First-principles data

La₆SnP₂Te₃ in C2/m, no. 12 by r2SCAN+rVV10 -> plasma frequency 2.95 eV, rms Fermi velocity 5.12 ×10⁵ m/s, resistivity times mean free path 30.1 ×10⁻¹⁶ Ω m², lowest plasma frequency 2.46 eV, highest plasma frequency 3.25 eV, resistivity times mean free path along best axis 24.9 ×10⁻¹⁶ Ω m²
HfTa₂Ru₃ in P4/mmm, no. 123 by DFT (r2SCAN) -> plasma frequency 4.67 eV, rms Fermi velocity 4.06 ×10⁵ m/s, resistivity times mean free path 10.3 ×10⁻¹⁶ Ω m², lowest plasma frequency 4.08 eV, highest plasma frequency 4.93 eV, resistivity times mean free path along best axis 9.22 ×10⁻¹⁶ Ω m²